Calculated properties

Compound; Symmetry; System; Theory; Remark; Result
TaN; P-62m; Bᵢ, competing low-energy geometry, B_N plus the kicked-out N in an off-lattice position, B coordination: 5 Ta + 1 N, d(B–nearest ideal N site) = 0.06 Å; r²SCAN; -; "B Bader charge -1.26 e; boron atomic volume V from Bader partitioning 10.4 Å^3"
ZnEt2 adsorbed on bare amorphous Al2O3; -; molecularly adsorbed at 0.90 per nm²; r2SCAN+rVV10; "one small patch, and a learned potential made the glass; at best metastable, as a reacted form is lower in r2SCAN+rVV10; a bond of the surface opens"; "shortest bond length between an Zn atom of the adsorbate and an Al atom of the surface 2.74 Å; shortest bond length between an C atom of the adsorbate and an Al atom of the surface 2.09 Å; shortest bond length between an Zn atom of the adsorbate and an O atom of the surface 2.07 Å; largest Δd(Zn-C) on adsorption 0.226 Å; largest Δd(C-H) on adsorption 0.014 Å"
wurtzite ZnO with Ca on 8.33% of the cation sites; -; (0001) film at 0% biaxial strain, one quasi-random Zn44Ca4O48 cell, lowest unconstrained path found for polarization reversal in 48 formula units; r²SCAN; not checked against measurements; ferroelectric switching barrier 53.7 meV per formula unit
α-cristobalite SiO₂(101) with a single-silanol density of 4.9 nm⁻²; -; "reaction Sn-O-H* + SiH3(NiPr2) → Sn-O-SiH3* + HNiPr2 (next cycle's ligand exchange; following O-H* + SnCl4 → O-SnCl3* + HCl and then O-SnCl3* + H2O → O-SnCl2(OH)* + HCl and then O-SnCl2(OH)* + H2O → O-SnCl(OH)2* + HCl and then O-SnCl(OH)2* + H2O → O-Sn(OH)3* + HCl; the grafted Sn is bonded to one O and one OH of the surface), 1.63 nm² supercell"; rev-vdW-DF2//r2SCAN+rVV10; "not checked against measurements; other bonds change too; the starting surface has a lower form"; "reaction energy from separated reactants to separated products -1.11 eV; ΔE (separated reactants → adsorbed products, before desorption) -1.93 eV; volatile by-product desorption energy 0.82 eV"
clean anatase TiO₂(101) surface; -; O atom (bonded to C) of intact adsorbed CO, adsorbate coverage of 0.86 per nm²; r2SCAN ΔSCF on r2SCAN+rVV10 geometries; "not checked against measurements; less sure, as electrons probably drifted into a level that the hole pulls down"; "O 1s BE shift (reference: O attached to C in CO vapor) -1.41 eV; screening contribution to the O 1s binding energy shift with respect to O bound to C in gaseous CO -2.46 eV"
(110) surface of NiF₂; -; reaction NiI* + F* + SiI4(g) → NiI2* + SiFI3(g) at a top Ni atom (originally bonded to 5 F), 1.20 nm² surface cell; HSE06-D3(BJ)//r2SCAN+rVV10; not checked against measurements; reaction energy for uptake of the ligand 0.32 eV
diamond cubic Si; Fd-3m; Bi on Si's site, charge 0, spin 1/2, about Td symmetry, nucleus: Si with 4 Si at 2.35 to 2.36 Å, 5.78 Å from the atom with the most spin, mean of 12 alike; PBEsol on HSE06 geometries; the cell is far too small for this state; Voronoi spin population of the atom 0.004 electrons
hydroxylated (0001) surface of wurtzite ZnO with 5.6 bridging OH groups per nm²; -; "surface O atom (bonded to H and Zn; accepting 2 H bonds from O; 0.6 Å above the adsorbate-free surface's top heavy atom) beside intact adsorbed HCOOH, adsorbate coverage of 0.92 per nm²"; PBEsol ΔSCF on r2SCAN+rVV10 geometries; "the slab has an unscreened polarization field; the slab's own field lowers the top's lines by roughly 0.2 eV against the substrate's; at best metastable, as a reacted form is lower; a bond of the surface opens"; "O 1s BE (vs. E_vac of the adsorbate-free surface, one-point calibration to experiment) 534.79 eV; O 1s core-level shift with respect to the substrate line 1.27 eV"
clean Rh(111); -; ordered monolayer of the amine C6H7N (R-NH2 → RNH2*, R = phenyl), 4.02 × 10¹⁴ molecules/cm², 2 per cell; rev-vdW-DF2; "this kind of calculation missed its lab check; such changes were mostly too negative"; WF shift vs. uncoated substrate -2.47 eV
gas-phase ligand exchange via proton transfer Ti(CH₃)Cl₃ + (CH₃)₃CNH₂ → Ti((CH₃)₃CNH)Cl₃ + CH₄; -; -; transition-state theory with Eckart tunneling on PW6B95-D3(BJ)//ωB97X-D3(BJ); the same calculation in ωB97M-V missed its lab check on rates; "log₁₀[k∞(100 °C)/(cm³ molec⁻¹ s⁻¹)] -23.8; log₁₀[k∞(200 °C)/(cm³ molec⁻¹ s⁻¹)] -22.3; log₁₀[k∞(300 °C)/(cm³ molec⁻¹ s⁻¹)] -21.3; log₁₀[k∞(400 °C)/(cm³ molec⁻¹ s⁻¹)] -20.4"
ZrN; Fm-3m; interstitial Sb; r²SCAN; "not checked against measurements; it pushes an atom of N off its site"; heat of solution of Sb from bulk antimony 11.90 eV
β-Si3N4(10-10) with 4.5 NH2 and 4.5 NH per nm²; -; "band of the rock of CH3 bonded to N (mixed with the antisymmetric N-C stretch of CH3 bonded to N; the 3rd highest in wavenumber of 3 such; 6 modes per cell) at the reacting site after the step N-H* + Hf(NMe2)4 → N-Hf(NMe2)3* + HNMe2, 1.3 nm² cell"; GGA-PBEsol; "not checked against measurements; the product may have lower forms; rough, from few k-points"; absolute IR intensity A per cell (E ∥ surface, both directions summed) 22 km/mol